DFT results

Task: estimate the GGA-PBEsol result for RuReTa2 (No. 225).
Answer: lowest optical phonon at the zone centre (negative if imaginary) 154.8 cm⁻¹

Q: What does GGA-PBEsol give for AlGaIn2As4 (No. 25) (-2.4% (100) biaxial strain, out-of-plane dimension fixed)?
A: The computed smallest direct gap is 0.446 eV.

Q: What does PET-OMat-S (machine-learned potential) give for titanium monosilicide (No. 65) (biaxial ε_∥ = +2%, (100) plane)?
A: The volume is 14.9 Å³/atom.

Q: What does GGA-PBE give for In2GeSiO7 (C2/m) (C2/m order with 100% unlike pairs)?
A: The computed band gap is 2.20 eV.